Simulation summary

| crystal | case | functional | remark | Hf 4f7/2 XPS peak position on a binding-energy scale zeroed at the adsorbate-free surface's vacuum level and calibrated with one measured line [eV] |
|---|---|---|---|---|
| bare m-HfO₂(1̄11) surface | surface Hf atom (bonded to 6 O, and to O of the adsorbate; 0.8 Å below the adsorbate-free surface's top heavy atom; one of 2 alike) beside reacted hexafluoroacetylacetone (enol) (split into C5HF6O2 (on Hf) and H (on O)), θ = 0.76 nm⁻² | PBEsol ΔSCF on r2SCAN+rVV10 geometries | its lab check passed, but had no case like this; its calibration, in a metal, may not carry over; other products may be lower; less sure for a transition metal in a compound | 21.10 |